Simulation summary

Sc-Rh-Zn-Ga compound Sc₂Rh₄ZnGa (P4/mmm, no. 123), neutral Ga vacancy, 32 atoms per supercell, pure elements as reference | BEEF-vdW (remark: doubtful: it includes the strain energy of another functional's geometry) | formation energy: 3.56 eV
cadmium tin bromide Cd₂SnBr₆ (C2/m, no. 12), neutral Br vacancy (next to 1 Cd and 2 Sn), 36 atoms per supercell, pure elements as reference | r2SCAN+D3(BJ) | formation energy: 2.90 eV
palladium indium antimonide Pd₉In₂Sb (P4/mmm, no. 123), neutral In-on-Pd antisite defect (site 4 of 4), 24 atoms per supercell, pure elements as reference | r2SCAN meta-GGA | formation energy: -0.34 eV
Y₆As₃TeS₂ (C2/m, no. 12), neutral As vacancy (site 2 of 2), 36 atoms per supercell, pure elements as reference | r2SCAN+SOC (remark: doubtful: it includes the strain energy of another functional's geometry) | formation energy: 4.30 eV
Ge₂Si₃C₂ (Cm, no. 8), neutral C-on-Ge antisite defect (site 1 of 4), 42 atoms per supercell, pure elements as reference | DFT-LDA (remark: doubtful: it includes the strain energy of another functional's geometry) | formation energy: -0.62 eV
tantalum tungsten molybdenum sulfide Ta₂W₂MoS₁₀, neutral S vacancy (next to 1 Ta and 2 W) in a sheet, 30 atoms per supercell, pure elements as reference | rev-vdW-DF2 (remark: doubtful: it includes the strain energy of another functional's geometry) | formation energy: 3.45 eV
Hf-Pd compound Hf₂Pd (Fd3̄m, no. 227), neutral N in an interstitial position, Hf-rich limit, 24-atom supercell | r2SCAN+rVV10 | formation energy: -4.76 eV
Sr-Ni-Cu compound Sr₂NiCu (R3m, no. 160), neutral Sr vacancy (site 2 of 2), 28 atoms per supercell, pure elements as reference | DFT (PBEsol) | formation energy: 2.20 eV
gallium aluminum antimonide Ga₅Al₃Sb₈ (Amm2, no. 38), neutral Ga-on-Sb antisite defect (site 3 of 5), 32 atoms per supercell, pure elements as reference | DFT-LDA | formation energy: 1.63 eV
SnGeSeTe (Pm, no. 6), neutral Te-on-Sn antisite defect, 32 atoms per supercell, pure elements as reference | r2SCAN meta-GGA (remark: doubtful: it includes the strain energy of another functional's geometry) | formation energy: 1.46 eV
Ca-Pd-Ag compound Ca₂Pd₃Ag (R3̄m, no. 166), neutral Ag vacancy, 24 atoms per supercell, pure elements as reference | DFT-LDA (remark: doubtful: it includes the strain energy of another functional's geometry) | formation energy: 1.83 eV
RbCrSnSe4 (Pm), neutral Se vacancy (site 1 of 4), 28-atom cell, from the pure elements | r2SCAN meta-GGA (remark: doubtful: the cells may differ in a second way, such as a distortion that only some of them made, so their differences needn't come from the stated change) | formation energy: 1.69 eV
HfZr3Sb2As2 (P3m1), neutral Zr vacancy (site 2 of 3), 32-atom cell, from the pure elements | BEEF-vdW (remark: doubtful: it includes the strain energy of another functional's geometry) | formation energy: 2.63 eV
TaNb2MoS8 (Cm), neutral Ta-on-Nb antisite (site 1 of 2), 24-atom cell, from the pure elements | vdW-DF2 (remark: doubtful: it includes the strain energy of another functional's geometry) | formation energy: 0.05 eV
Zn7S5Se2 (Imm2), neutral Se vacancy, 28-atom cell, from the pure elements | HSE06 hybrid DFT | formation energy: 3.92 eV
barium cerium platinum oxide Ba₂CePtO₆ (Fm3̄m, no. 225), neutral Ce vacancy, 40 atoms per supercell, pure elements as reference | HSE06 hybrid DFT (remark: doubtful: it includes the strain energy of another functional's geometry) | formation energy: 14.69 eV
copper cadmium gallium sulfide CuCd₂GaS₄ (Cm, no. 8), neutral Cu-on-Ga antisite defect, 32 atoms per supercell, pure elements as reference | r2SCAN+D4 | formation energy: 1.63 eV
Y-Zr-Al compound YZr₃Al₈ (R3m, no. 160), neutral B in an interstitial position, 36 atoms per supercell, pure elements as reference | SG4 (remark: doubtful: it includes the strain energy of another functional's geometry) | formation energy: 1.86 eV
Mn-Co-Al compound MnCo₂Al (P4/mmm, no. 123), neutral Al vacancy, 32 atoms per supercell, pure elements as reference | MACE-MPA-0 (machine-learned potential) | formation energy: 3.48 eV
Fe-Co-Pd-Ni compound FeCo₂PdNi₄ (P4̄m2, no. 115), neutral Fe-on-Pd antisite defect, 32 atoms per supercell, pure elements as reference | r2SCAN meta-GGA | formation energy: -0.03 eV
indium aluminum phosphide InAlP₂ (Pmm2, no. 25), neutral In vacancy (site 3 of 3), 24 atoms per supercell, pure elements as reference | r2SCAN meta-GGA (remark: doubtful: it includes the strain energy of another functional's geometry) | formation energy: 4.69 eV
GaIn₆Te₆Se (Cm, no. 8), neutral Te vacancy (site 4 of 6), 42 atoms per supercell, pure elements as reference | DFT-LDA (remark: doubtful: it includes the strain energy of another functional's geometry) | formation energy: 1.50 eV
half-Heusler RhHfAs, neutral Rh vacancy, 24 atoms per supercell, pure elements as reference | PET-OMat-S (machine-learned potential) | formation energy: 2.06 eV
In7Te (Fm-3m), neutral In interstitial, 32-atom cell, Te-rich | optPBE-vdW (remark: doubtful: it includes the strain energy of another functional's geometry) | formation energy: 1.40 eV
yttrium zirconium nitride YZr₅N₆ (C2/m, no. 12), neutral H in an interstitial position, 36 atoms per supercell, pure elements as reference | MACE-MPA-0 (machine-learned potential) | formation energy: 0.75 eV
Sc3InAl3N7 (Cm), neutral N vacancy (site 1 of 7), 42-atom cell, from the pure elements | r2SCAN meta-GGA | formation energy: 3.81 eV
magnesium platinum silicide MgPt₂Si₂ (C2/m, no. 12), neutral Pt-on-Mg antisite defect, 30 atoms per supercell, pure elements as reference | HSE06 hybrid DFT (remark: doubtful: it includes the strain energy of another functional's geometry) | formation energy: 1.20 eV
Sr-Mg-Zn compound Sr₅MgZn₂ (Fmmm, no. 69), neutral Zn-on-Mg antisite defect, 32 atoms per supercell, pure elements as reference | r2SCAN+SOC (remark: doubtful: it includes the strain energy of another functional's geometry) | formation energy: -0.11 eV
platinum sulfide PtS₂ (Fd3̄m, no. 227), neutral Pt vacancy, S-rich limit, 24-atom supercell | TPSS (remark: doubtful: it includes the strain energy of another functional's geometry) | formation energy: 2.75 eV
CrTi2ZrN4 (P4/mmm), neutral Zr vacancy, 32-atom cell, from the pure elements | r2SCAN+rVV10 | formation energy: 4.31 eV
Ti-Pt-Ga compound TiPt₂Ga (Pmmn, no. 59), neutral Ga vacancy, 32 atoms per supercell, pure elements as reference | optPBE-vdW (remark: doubtful: it includes the strain energy of another functional's geometry) | formation energy: 0.76 eV
Pd-Cu-Sn compound Pd₂CuSn (P4/mmm, no. 123), neutral Sn-on-Pd antisite defect, 32 atoms per supercell, pure elements as reference | optB88-vdW (remark: doubtful: it includes the strain energy of another functional's geometry) | formation energy: 2.71 eV